Formula; Space group; Functional; Result
tetragonal Al3CuNiPt; P4mm; MACE-MPA-0 (machine-learned potential); "Voigt–Reuss–Hill shear modulus 43.64 GPa; VRH Young's modulus 120.4 GPa; elastic constant C11 190.6 GPa; elastic constant C12 149.1 GPa; elastic constant C13 157.9 GPa; elastic constant C33 179.4 GPa"
cubic ordered Hf0.75Zr0.25O2; P-43m; HSE06+BSE; refractive index n at 589 nm with electron-hole interaction 2.306